DFT results

When HfZrS2Se2 in Pm, No. 6 (ε_[010] = +1.6%, uniaxial) is calculated with PBE+D3(BJ) (remark: without LO-TO splitting), the highest-frequency Γ mode without LO–TO splitting is 302 cm-1.